{"compound": "BeAl2SiN4", "space_group": "C2221", "method": "DFT (r2SCAN)", "formation energy [eV/atom]": -1.5}
{"compound": "ZrTeO4", "space_group": "P2_1/c, No. 14", "method": "DFT (r2SCAN)", "static dielectric constant": 29}
{"compound": "RaZn3O4", "space_group": "P3_121, No. 152", "method": "G0W0 from r2SCAN", "calculated band gap by G0W0 [eV]": 3.17}
{"compound": "AgBe2AlO4", "space_group": "P-3m1, No. 164", "method": "r2SCAN+rVV10", "volume [Å³/atom]": 9}
{"compound": "LuTe3", "space_group": "P2_1/c, No. 14", "method": "r2SCAN+rVV10", "formation energy [eV/atom]": -0.9}
{"compound": "Ge12Si12O47Se", "space_group": "P1", "method": "DFT (r2SCAN)", "calculated band gap [eV]": 3.5}
{"compound": "Mg4Zn3O7", "space_group": "I4/mmm, No. 139", "method": "DFT (r2SCAN)", "shear modulus [GPa]": 107, "Young's modulus [GPa]": 267}
{"compound": "RuTa4Te4", "space_group": "P4/mcc, No. 124", "system": "(110) surface, slab: large", "method": "learned potential, on a structure that it relaxed and DFT didn't", "adsorption energy of H by a learned potential, on a structure that it relaxed and DFT didn't [eV]": 0.54, "adsorption energy of CO by a learned potential, on a structure that it relaxed and DFT didn't [eV]": -0.17, "adsorption energy of H less that of CO by a learned potential, on a structure that it relaxed and DFT didn't [eV]": 0.71}